Formula	System	Method	Remark	Electronic contribution to the reaction energy [eV]	Thermodynamic driving force as ΔG of reaction at 200 °C, each gas at 1 bar [eV]	Thermodynamic driving force as ΔG of reaction at 300 °C, each gas at 1 bar [eV]	Thermodynamic driving force as ΔG of reaction at 400 °C, each gas at 1 bar [eV]
the reaction Ni(Me-amd)2(g) + 15/2 O2(g) → Ni(s) + 4 CO2(g) + 4 HCN(g) + 7 H2O(g)	Me-amd: N,N'-dimethylacetamidinate	r2SCAN+rVV10//rev-vdW-DF2	this method missed its lab check, putting depositions too far uphill	-25.31	-30.06	-30.99	-31.92
reaction Ru(chd)(CO)3(g) + AlH(CH3)2(g) → RuAl(s) + 1/2 chd(g) + 1/2 C6H6(g) + 3 CO(g) + 2 CH4(g)	chd: 1,3-cyclohexadiene	optB88-vdW//rev-vdW-DF2	this method missed its lab check, putting depositions too far uphill	-0.32	-2.78	-3.27	-3.75
Ti(CH₃)Cl₃/Si₂H₆ process 5 Ti(CH₃)Cl₃ (gas) + 11 Si₂H₆ (gas) -> Ti₅Si₃ (solid) + 15 SiH₃Cl (gas) + 4 SiH₄ (gas) + 5 CH₄ (gas)	-	rev-vdW-DF2	this method missed its lab check, putting depositions too far uphill	-4.72	-7.86	-8.56	-9.22
reaction of Rh(CH₂CHCH₂)(CO)₂(g) with 4 O₂(g) to give Rh(s), 5 CO₂(g) and 5/2 H₂(g)	-	optB88-vdW//rev-vdW-DF2	this method missed its lab check, putting depositions too far uphill	-17.16	-18.48	-18.69	-18.92